| Crystal | Space group | Case | Method | Remark | Surface energy [J/m2] |
|---|---|---|---|---|---|
| cubic Ge3Sb4O12 | I-43d, no. 220 | (321)-oriented surface | DFT-r2SCAN | may be polar | 0.88 |
| orthorhombic K2W2O7 | Cmce, no. 64 | (010)-oriented surface | DFT-r2SCAN | - | 0.32 |
| rhombohedral FeGaO3 | R-3, no. 148 | (01-12)-oriented surface | DFT-r2SCAN | - | 1.33 |
| trigonal Nb2CSe2 | P-3c1, no. 165 | (0001)-oriented surface | r²SCAN+rVV10 | - | 0.17 |
| rhombohedral LiMoIn26P26 | R3m, no. 160 | (11-20)-oriented surface | r²SCAN+rVV10 | - | 0.80 |
| monoclinic Li4Sr4Sb3As | Pm, no. 6 | (010)-oriented surface | r²SCAN+rVV10 | - | 0.90 |
| orthorhombic LaNiInH2 | Amm2, no. 38 | (010)-oriented surface, nonmagnetic calculation | DFT-r2SCAN | - | 0.90 |
| stannite Cu2CdSiTe4 | I-42m | (102) surface | r²SCAN+rVV10 | - | 0.51 |
| LaGeSe3 | P21/c | (100) surface | r²SCAN+rVV10 | - | 0.27 |
| KGd2H2Se2 | P63/mmc | (10-10) surface | DFT-r2SCAN | - | 0.56 |
| orthorhombic FeRuAl4 | F222, no. 22 | (311)-oriented surface | DFT-r2SCAN | - | 1.84 |
| hexagonal CsLiZn12Al2 | P-62m, no. 189 | (0001)-oriented surface | r²SCAN+rVV10 | - | 0.36 |